Task: estimate the rev-vdW-DF2 result for TaF₃ adsorbed on the nitrogen-terminated (10-11) face of epsilon-phase TaN (remark: this method missed its lab check).
Answer: adsorption energy (negative if bound) -4.88 eV and formation energy (against Ta(s), HF(g) and H2(g)) -5.54 eV

Task: estimate the HSE06-D3//r2SCAN+rVV10 result for CoCp(CO)2 adsorbed on Si(100)-(2×1), with one Cl on each dimer atom (coverage 0.85 per nm², intact) (remark: not checked against measurements).
Answer: adsorption energy (negative if bound) -0.45 eV

Q: What does RPBE//rev-vdW-DF2 give for the TiCl₄/TiSi₂(021) adsorption system (C49 phase, Si outermost layer, axes ordered a < c < b) (remark: the same calculation in rev-vdW-DF2 missed its lab check)?
A: The adsorption energy (negative if bound) is 0.24 eV and the formation energy (against Ti(s), HCl(g) and H2(g)) is -4.43 eV.

Task: estimate the vdW-DF2 result for adsorbed H₂O on bare Al(111) (molecularly adsorbed at 0.91 per nm²) (remark: the same calculation in r2SCAN+rVV10 missed its lab check).
Answer: adsorption energy (negative if bound) -0.22 eV

Q: What does r2SCAN+rVV10 give for atomic O adsorbed on TiN(111), with a full layer of F in the places of the next N (surface concentration 1.08E14 cm-2) (remark: not checked against measurements; an idealized termination; a bond of the surface opens)?
A: The adsorption energy (negative if bound) is -6.18 eV and the adsorption energy (against half a free O2 molecule) is -3.35 eV.

Q: What does optB88-vdW//rev-vdW-DF2 give for RuO₄ on Al-precovered (14.9 nm⁻²), Al-terminated RuAl(100) (in-plane cell area 1.07 nm²) (remark: the same calculation in rev-vdW-DF2 missed its lab check on clean surfaces; the surface itself rearranges; an adsorbed state may be short-lived; it may split as it lands; the layer is metastable)?
A: The adsorption energy (negative if bound) is -10.52 eV and the change in adsorption energy from the clean surface (positive if weaker) is -2.17 eV.

Task: estimate the optB88-vdW//rev-vdW-DF2 result for SiH₃N(CH₃)₂ adsorbed on the W (110) facet (remark: the same calculation in rev-vdW-DF2 missed its lab check).
Answer: adsorption energy (negative if bound) -3.11 eV and formation energy (against CH4(g), NH3(g), SiH4(g) and H2(g)) -1.53 eV

Task: estimate the RPBE-D3//r2SCAN+rVV10 result for CoCp(CO)2 adsorbed on bare Cu2O(111) (molecularly adsorbed at 0.81 per nm²) (remark: not checked against measurements; the surface is metastable, as it has a lower form; a bond of the surface opens).
Answer: adsorption energy (negative if bound) -1.45 eV

Task: estimate the ωB97M-V//r2SCAN+rVV10 result for H2S adsorbed on amorphous Al2O3 with 7.2 F per nm² (coverage 0.90 per nm², intact) (remark: not checked against measurements; one small patch, and a learned potential made the glass; the surface is metastable, as it has a lower form; a bond of the surface opens).
Answer: adsorption energy (negative if bound) -0.86 eV

Task: estimate the RPBE-D3//r2SCAN+rVV10 result for TiCl₄ on clean Ge(100)-p(2×2) with buckled dimers (molecularly adsorbed at 0.78 per nm²) (remark: the same calculation in r2SCAN+rVV10 missed its lab check).
Answer: adsorption energy (negative if bound) -0.84 eV

Task: estimate the rev-vdW-DF2//r2SCAN+rVV10 result for SiMe3(NHSiMe3) adsorbed on 4H-SiC(0001), with one OH on each top Si atom (molecularly adsorbed at 0.56 per nm²) (remark: not checked against measurements; an idealized termination).
Answer: adsorption energy (negative if bound) -0.50 eV

Task: estimate the rev-vdW-DF2//r2SCAN+rVV10 result for acetic acid adsorbed on fluorinated monoclinic HfO2(001), with 7.6 bridging F per nm² (molecularly adsorbed at 0.95 per nm²) (remark: not checked against measurements; one of several forms of this termination; the surface is metastable, as it has a lower form).
Answer: adsorption energy (negative if bound) -1.49 eV

Task: estimate the rev-vdW-DF2 result for Pt(MeCp)Me3 adsorbed on Mo(110), with half a layer of O in threefold hollows (2×1) (molecularly adsorbed at 0.89 per nm²) (remark: not checked against measurements).
Answer: adsorption energy (negative if bound) -0.84 eV

Q: What does optB88-vdW//rev-vdW-DF2 give for MoO2Cl2 adsorbed on Si-terminated tetragonal MoSi2(112) (remark: the same calculation in rev-vdW-DF2 missed its lab check; some starts fell apart, so it may be short-lived)?
A: The adsorption energy (negative if bound) is -3.02 eV and the formation energy (against Mo(s), HCl(g), H2O(g) and H2(g)) is -3.86 eV.

Task: estimate the RPBE//rev-vdW-DF2 result for Mo(CO)6 adsorbed on Si-terminated Mo3Si(110) (remark: the same calculation in rev-vdW-DF2 missed its lab check).
Answer: adsorption energy (negative if bound) 0.34 eV and formation energy (against Mo(s), CH4(g), H2O(g) and H2(g)) 12.10 eV

Task: estimate the vdW-DF2 result for adsorbed TiF₄ on bare Rh(111) (molecularly adsorbed at 1.01 per nm²) (remark: the same calculation in r2SCAN+rVV10 missed its lab check).
Answer: adsorption energy (negative if bound) -0.18 eV

Task: estimate the RPBE//rev-vdW-DF2 result for SiHCl3 adsorbed on Co/Si-terminated CoSi(100) precovered with 7.7 O per nm² (1.17 nm² cell) (remark: the same calculation in rev-vdW-DF2 missed its lab check on clean surfaces; the surface itself rearranges; the layer rearranges into a lower form than its reference; an adsorbed state may be short-lived; it may split as it lands; the layer has a lower arrangement that the search missed).
Answer: adsorption energy (negative if bound) 0.14 eV

Q: What does r2SCAN+rVV10//rev-vdW-DF2 give for SiH2I2 adsorbed on Si-terminated CoSi2(111) (remark: the same calculation in rev-vdW-DF2 missed its lab check)?
A: The adsorption energy (negative if bound) is -0.53 eV and the formation energy (against HI(g), SiH4(g) and H2(g)) is -1.94 eV.

Task: estimate the rev-vdW-DF2//r2SCAN+rVV10 result for HfCl4 adsorbed on bare zinc-blende ZnS(110) (coverage 0.82 per nm², intact) (remark: the same calculation in r2SCAN+rVV10 missed its lab check).
Answer: adsorption energy (negative if bound) -1.05 eV

Q: What does vdW-DF2 give for octafluorocyclobutane adsorbed on bare Co(0001) (molecularly adsorbed at 1.19 per nm²) (remark: the same calculation in r2SCAN+rVV10 missed its lab check)?
A: The adsorption energy (negative if bound) is -0.31 eV.

Q: What does rev-vdW-DF2//r2SCAN+rVV10 give for the β-Si₃N₄(0001) surface bearing 6.0 NH₂ and 6.0 NH per nm², with adsorbed BCl₃ (molecularly adsorbed at 0.67 per nm²) (remark: not checked against measurements)?
A: The adsorption energy (negative if bound) is -1.53 eV.

Q: What does vdW-DF2 give for C2H6 adsorbed on bare NiAl(110) (coverage 1.08 per nm², intact) (remark: the same calculation in r2SCAN+rVV10 missed its lab check)?
A: The adsorption energy (negative if bound) is -0.19 eV.

Q: What does RPBE-D3//r2SCAN+rVV10 give for dicobalt hexacarbonyl tert-butylacetylene adsorbed on bare bixbyite In2O3(111) (molecularly adsorbed at 0.56 per nm²) (remark: not checked against measurements; at best metastable, as a reacted form is lower in r2SCAN+rVV10; a bond of the surface opens)?
A: The adsorption energy (negative if bound) is -0.68 eV.

Q: What does RPBE-D3//r2SCAN+rVV10 give for O₃ bound to hydroxylated bixbyite-phase Y₂O₃(111), areal density of bridging OH 3.1/nm² (molecularly adsorbed at 0.52 per nm²) (remark: not checked against measurements; its spin isn't that in which it was relaxed; the gap nearly closes, so it's sensitive to the cell and method)?
A: The adsorption energy (negative if bound) is -0.96 eV.

Q: What does r2SCAN+rVV10 give for HCOOH on Ru(0001)-(1×1)-H with H in fcc hollow sites (molecularly adsorbed at 0.99 per nm²) (remark: not checked against measurements)?
A: The adsorption energy (negative if bound) is -0.30 eV.

Task: estimate the r2SCAN+rVV10 result for HfI₄ adsorbed on the α-quartz SiO₂ (0001) surface (9.7 geminal silanols nm⁻²) (molecularly adsorbed at 0.70 per nm²) (remark: this method missed its lab check).
Answer: adsorption energy (negative if bound) -0.95 eV

Q: What does r2SCAN+rVV10 give for TiCp2Me2 adsorbed on bare Cu(111) (molecularly adsorbed at 1.14 per nm²) (remark: this method missed its lab check)?
A: The adsorption energy (negative if bound) is -0.98 eV.

Task: estimate the rev-vdW-DF2//r2SCAN+rVV10 result for HfBr₄ adsorbed on the hydroxylated monoclinic ZrO₂ (-111) surface (4.5 bridging OH/nm²) (molecularly adsorbed at 0.75 per nm²) (remark: not checked against measurements; a bond of the surface opens).
Answer: adsorption energy (negative if bound) -2.86 eV

Task: estimate the RPBE//rev-vdW-DF2 result for TiCl4 adsorbed on Al-terminated γ-TiAl(110) (remark: the same calculation in rev-vdW-DF2 missed its lab check).
Answer: adsorption energy (negative if bound) -1.27 eV and formation energy (against Ti(s), HCl(g) and H2(g)) -5.94 eV

Task: estimate the rev-vdW-DF2 result for Ru(EtCp)2 adsorbed on bare Ni(111) (coverage 1.20 per nm², intact) (remark: the same calculation in r2SCAN+rVV10 missed its lab check; partly dissociated, with a bond stretched by over 18%).
Answer: adsorption energy (negative if bound) -1.39 eV

Task: estimate the RPBE-D3//r2SCAN+rVV10 result for MeOH adsorbed on a free monolayer of h-BN (molecularly adsorbed at 0.74 per nm²) (remark: not checked against measurements).
Answer: adsorption energy (negative if bound) -0.23 eV

Q: What does optB88-vdW//rev-vdW-DF2 give for AlCl(ads) on RhAl(110) with Al/Rh termination (remark: the same calculation in rev-vdW-DF2 missed its lab check)?
A: The adsorption energy (negative if bound) is -2.96 eV and the formation energy (against Al(s), HCl(g) and H2(g)) is -2.76 eV.